Calculated properties

Compound & Symmetry & Method & E_form [eV per atom] & measured \\
\hline
NaIn2PaBr8 & P2/m & r2SCAN+rVV10 & -1.3 & - \\
Au3Ba6Sb & P21/m, no. 11 & r²SCAN & -0.8 & - \\
Ir6SrGe3Si & P-6m2, no. 187 & r²SCAN & -0.6 & - \\
ScBiCl6 & C2, no. 5 & r2SCAN+rVV10 & -1.9 & - \\
AcLaTl2Se4 & P2/m, no. 10 & r2SCAN+rVV10 & -1.6 & - \\
LaBaF6 & P-1, no. 2 & r²SCAN & -3.8 & - \\
C15H18O5 & P21 & r2SCAN+rVV10 & -0.3 & - \\
CaFeRhP2 & I-4m2 & r²SCAN & -0.9 & - \\
KCu2FeCl6 & P-1 & r2SCAN+U+rVV10 & -1.1 & - \\
Mn7Fe(PO4)12 & P1 & r2SCAN+U & -2.0 & - \\
Zn4CuTi5 & Pmma, no. 51 & r²SCAN & -0.2 & - \\
Sc8SbAs3Te4 & R-3m, no. 166 & r²SCAN & -1.4 & - \\
SnY2Na2S6 & C2/m, no. 12 & r²SCAN & -1.6 & - \\
CoZr10Sb5 & I422, no. 97 & r²SCAN & -0.7 & - \\
FeS & Cmme, no. 67 & r2SCAN+rVV10 & -0.5 & FeS (pyrrhotite-α): formation enthalpy = -100 kJ/mol (298 K) \\
Np3AlRb2O12 & R-3m, no. 166 & r²SCAN & -2.8 & - \\
C10H8N2S & P-1, no. 2 & r2SCAN+rVV10 & 0.1 & - \\
La2PtGa5 & Cmcm & r²SCAN & -0.8 & - \\
Fe5Co3 & P4/mmm & r²SCAN & -0.2 & - \\
SnK4Se4 & Pnma, no. 62 & r2SCAN+rVV10 & -1.2 & - \\
Ni5Cu2Ga2 & C2/m & r²SCAN & -0.2 & - \\
Rb6Si10O23 & Amm2, no. 38 & r²SCAN & -2.8 & - \\
Ba2Y2Mn4O11 & Cmmm & r2SCAN+U & -2.8 & - \\
Nb2Mg2CuO8 & C2/c, no. 15 & r²SCAN & -2.6 & - \\